Calculated properties

CuAl2 (110) covered by Sr (10-10) / r²SCAN+rVV10 / work per unit area to separate the interface into two free surfaces 1.74 J m-2 / shortest interatomic distance across the interface 3.02 Å / work function difference (Sr minus CuAl2) -1.75 eV
Li2S (110)/PtP2 (110) heterojunction / r²SCAN+rVV10 with HSE06 band edges / valence band offset ΔE_v (positive if lower in PtP2) -1.64 eV / conduction band offset ΔE_c (positive if lower in PtP2) 0.923 eV
t-ZrO2 (001) with a TaMoN (001) overlayer / r²SCAN+rVV10 with HSE06 band edges (remark: this method failed a lab check: a barrier's change between two metals on one substrate) / n-type Schottky barrier 0.669 eV / p-type Schottky barrier 5.02 eV
SrCl2 (110)/AgCd2GaS4 (100) heterojunction / r²SCAN+rVV10 with HSE06 band edges / valence band offset ΔE_v (positive if lower in AgCd2GaS4) -1.77 eV / conduction band offset ΔE_c (positive if lower in AgCd2GaS4) 2.65 eV